With r2SCAN, we obtain for a (100)-oriented HfNbO4 surface (space group I41md) (outermost layer O, subsurface HfNbO2, from the bulk band edges) a CBM depth below vacuum of 3.84 eV.
With HSE06, we obtain for a (001)-oriented Co2V2O5(SeO3)2 surface (space group P21/m) (outermost layer 2 O, subsurface Se, from the bulk band edges) a CBM depth below vacuum of 3.73 eV.
Calculations on a (10-12)-oriented LaCuZnP2 surface (space group P3m1) (outermost layer P, subsurface LaCu, from the bulk band edges) with r2SCAN yield a CBM depth below vacuum of 3.45 eV.
With HSE06, we obtain for a (110)-oriented BeZnGe2As4 surface (space group I-4) (outermost layer As, subsurface ZnGe, from the bulk band edges) a CBM depth below vacuum of 3.94 eV.
Calculations on a (10-1)-oriented MoO2(NO3)2 surface (space group P21/c) (outermost layer half a layer of O, subsurface N, 2 O, O, Mo, O, half a layer of O and 2 O, from the bulk band edges) with r2SCAN+rVV10 yield a CBM depth below vacuum of 5.38 eV.
Calculations on a (110)-oriented Ba2VO(PO4)2 surface (space group C2/c) (outermost layer O, subsurface O and BaO, from the bulk band edges) with HSE06 yield a CBM depth below vacuum of 2.21 eV.
Calculations on the (100) surface of BaPuO3 (space group Pnma) (ending in 2 O over BaO, from the bulk band edges) with HSE06 yield a CBM depth below vacuum of 2.56 eV.
Calculations on the (10-10) surface of wurtzite BAs (space group P63mc) (ending in BAs over BAs, from the bulk band edges) with HSE06 yield a CBM depth below vacuum of 3.11 eV.